Simulation summary

C12H18O2S [C2] / r2SCAN+rVV10 / E_f -0.19 eV atom⁻¹
monoclinic RbTlNpTe3 (rubidium thallium neptunium telluride) [P2_1/m] / r2SCAN+rVV10 / E_f -0.98 eV atom⁻¹
monoclinic Br7SSb3 [Cm] / r2SCAN+rVV10 / E_f -0.59 eV atom⁻¹
hexagonal Sc2AuC (scandium gold carbide) [P6_3/mmc] / r²SCAN / E_f -0.71 eV atom⁻¹
tetragonal Ba-Pt-In compound BaPtIn3 [I4mm] / r²SCAN / E_f -0.69 eV atom⁻¹
cubic BaBiO6SrY [F-43m] / r²SCAN / E_f -2.62 eV atom⁻¹
tetragonal Pd-Ag-Au compound PdAg6Au [P4/mmm] / r²SCAN / E_f -0.07 eV atom⁻¹
Ba2Cu3ScO6 [P4/mmm] / r²SCAN / E_f -2.06 eV atom⁻¹
monoclinic BaGaH4I [C2/m] / r²SCAN / E_f -0.62 eV atom⁻¹
orthorhombic AuBaGdSSe2 [Cmcm] / r2SCAN+rVV10 / E_f -1.78 eV atom⁻¹
orthorhombic Sc-Rh-Ir compound Sc2Rh3Ir3 [Pmmm] / r²SCAN / E_f -0.66 eV atom⁻¹
cubic Y-Fe-In compound Y12Fe6In [Im-3] / r²SCAN / E_f -0.01 eV atom⁻¹
YScIrZn [F-43m] / r²SCAN / E_f -0.68 eV atom⁻¹
LiTlTcCl6 [P-31c] / r2SCAN+rVV10 / E_f -1.34 eV atom⁻¹
orthorhombic Ba-Rh-Al compound BaRh2Al5 [Immm] / r²SCAN / E_f -0.70 eV atom⁻¹
monoclinic V2FeGe (vanadium iron germanide) [P2_1/m] / r²SCAN / E_f -0.25 eV atom⁻¹